{"compound": "AsBaPd", "space_group": "P-6m2", "system": "r2SCAN-relaxed structure", "method": "r2SCAN + spin-orbit coupling + Boltzmann transport with a constant relaxation time", "remark": "the same calculation in r2SCAN missed its lab check on Hall coefficients for a constant mean free path; without dispersion, so weakly bound layers or chains may lie too far apart; so anisotropic that a polycrystal's value can lie far from the mean", "weak-field ordinary Hall coefficient at 295 K with the magnetic field along the a axis [×10⁻¹⁰ m³/C]": 3.28, "low-field ordinary Hall coefficient R_H at 295 K for B ∥ c [×10⁻¹⁰ m³/C]": 5.22, "direction-averaged ordinary low-field Hall coefficient R_H at 295 K (negative for electrons) [×10⁻¹⁰ m³/C]": 3.93}
{"compound": "pyrite-type PdSb2", "system": "r2SCAN-relaxed structure", "method": "LAK + Boltzmann transport with a constant relaxation time", "remark": "the same calculation in r2SCAN missed its lab check on Hall coefficients for a constant mean free path", "ordinary Hall coefficient R_0 in the weak-field limit at 295 K (negative for electron-like carriers) [×10⁻¹⁰ m³/C]": 0.567}
{"compound": "Au2SnY2", "space_group": "P4_2/mnm", "system": "r2SCAN-relaxed structure", "method": "PBEsol + Boltzmann transport with a constant mean free path", "remark": "the same calculation in r2SCAN missed its lab check; so anisotropic that a polycrystal's value can lie far from the mean", "weak-field ordinary Hall coefficient at 295 K with the magnetic field along the a axis [×10⁻¹⁰ m³/C]": -3.35, "low-field ordinary Hall coefficient R_H at 295 K for B ∥ c [×10⁻¹⁰ m³/C]": 1.50, "direction-averaged ordinary low-field Hall coefficient R_H at 295 K (negative for electrons) [×10⁻¹⁰ m³/C]": -1.74}
{"compound": "CoPZr", "space_group": "Pnma", "system": "crystal structure from r2SCAN, cell edges b, a, c in order of increasing length", "method": "r2SCAN + Boltzmann transport with a constant relaxation time", "remark": "this method missed its lab check on Hall coefficients for a constant mean free path", "weak-field ordinary Hall coefficient at 295 K with the magnetic field along the a axis [×10⁻¹⁰ m³/C]": -169, "initial slope dρ_H/dB of the ordinary Hall resistivity for B ∥ b at 295 K (negative if electron-like) [×10⁻¹⁰ m³/C]": 10.7, "low-field ordinary Hall coefficient R_H at 295 K for B ∥ c [×10⁻¹⁰ m³/C]": 107, "direction-averaged ordinary low-field Hall coefficient R_H at 295 K (negative for electrons) [×10⁻¹⁰ m³/C]": -17.3}
{"compound": "A15 AuZr3", "system": "r2SCAN-relaxed structure", "method": "LAK + Boltzmann transport with a constant mean free path", "remark": "the same calculation in r2SCAN missed its lab check; the mean Hall coefficient's sign depends on the scattering that is assumed", "ordinary Hall coefficient R_0 in the weak-field limit at 295 K (negative for electron-like carriers) [×10⁻¹⁰ m³/C]": -0.305}
{"compound": "inverse perovskite CInSc3", "method": "r2SCAN + Boltzmann transport with electron-phonon scattering", "remark": "this method missed its lab check on Hall coefficients for a constant mean free path; its Fermi surface is small, so slight doping could change this greatly", "ordinary Hall coefficient R_0 in the weak-field limit at 295 K (negative for electron-like carriers) [×10⁻¹⁰ m³/C]": -69.6, "Hall mobility limited by electron-phonon scattering at T = 295 K [cm²/(V s)]": 250}
{"compound": "EuGe2-type CaSi2", "space_group": "P-3m1", "method": "r2SCAN + Boltzmann transport with electron-phonon scattering", "remark": "this method missed its lab check on Hall coefficients for a constant mean free path; the functionals disagree on the Hall coefficient's sign", "weak-field ordinary Hall coefficient at 295 K with the magnetic field along the a axis [×10⁻¹⁰ m³/C]": 7.15, "low-field ordinary Hall coefficient R_H at 295 K for B ∥ c [×10⁻¹⁰ m³/C]": -5.46, "direction-averaged ordinary low-field Hall coefficient R_H at 295 K (negative for electrons) [×10⁻¹⁰ m³/C]": 2.95, "lattice-scattering-limited Hall mobility at 295 K based on averages over directions [cm²/(V s)]": 13}
{"compound": "V3GeN", "space_group": "Cmcm", "system": "r2SCAN structure, axes a < c < b", "method": "r2SCAN + spin-orbit coupling + Boltzmann transport with a constant relaxation time", "remark": "the same calculation in r2SCAN missed its lab check on Hall coefficients for a constant mean free path; a lower, magnetic state may exist; a component's sign depends on the scattering that is assumed", "weak-field ordinary Hall coefficient at 295 K with the magnetic field along the a axis [×10⁻¹⁰ m³/C]": -1.18, "initial slope dρ_H/dB of the ordinary Hall resistivity for B ∥ b at 295 K (negative if electron-like) [×10⁻¹⁰ m³/C]": -1.44, "low-field ordinary Hall coefficient R_H at 295 K for B ∥ c [×10⁻¹⁰ m³/C]": -4.90, "direction-averaged ordinary low-field Hall coefficient R_H at 295 K (negative for electrons) [×10⁻¹⁰ m³/C]": -2.51}
{"compound": "RbTe6", "space_group": "C2/c", "system": "crystal structure from r2SCAN, cell edges b, a, c in order of increasing length", "method": "r2SCAN + spin-orbit coupling + Boltzmann transport with a constant relaxation time", "remark": "the same calculation in r2SCAN missed its lab check on Hall coefficients for a constant mean free path; without dispersion, so weakly bound layers or chains may lie too far apart; so anisotropic that a polycrystal's value can lie far from the mean; numerically unsure, as it hardly conducts in one direction", "direction-averaged ordinary low-field Hall coefficient R_H at 295 K (negative for electrons) [×10⁻¹⁰ m³/C]": -16.7}
{"compound": "Hg2K", "space_group": "Imma", "system": "r2SCAN-optimized geometry with lattice parameters a < b < c", "method": "HSE06 + Boltzmann transport with a constant relaxation time", "remark": "the same calculation in r2SCAN missed its lab check on Hall coefficients for a constant mean free path", "weak-field ordinary Hall coefficient at 295 K with the magnetic field along the a axis [×10⁻¹⁰ m³/C]": -3.70, "initial slope dρ_H/dB of the ordinary Hall resistivity for B ∥ b at 295 K (negative if electron-like) [×10⁻¹⁰ m³/C]": -0.484, "low-field ordinary Hall coefficient R_H at 295 K for B ∥ c [×10⁻¹⁰ m³/C]": -1.95, "direction-averaged ordinary low-field Hall coefficient R_H at 295 K (negative for electrons) [×10⁻¹⁰ m³/C]": -2.04}
{"compound": "Ga4Pt13Y6", "space_group": "Im-3m", "system": "r2SCAN-relaxed structure", "method": "LAK + Boltzmann transport with a constant relaxation time", "remark": "the same calculation in r2SCAN missed its lab check on Hall coefficients for a constant mean free path; the mean Hall coefficient's sign depends on the scattering that is assumed", "ordinary Hall coefficient R_0 in the weak-field limit at 295 K (negative for electron-like carriers) [×10⁻¹⁰ m³/C]": -5.48}
{"compound": "cubic CuSe2", "system": "r2SCAN-relaxed structure", "method": "HSE06 + Boltzmann transport with a constant mean free path", "remark": "the same calculation in r2SCAN missed its lab check", "ordinary Hall coefficient R_0 in the weak-field limit at 295 K (negative for electron-like carriers) [×10⁻¹⁰ m³/C]": 2.11}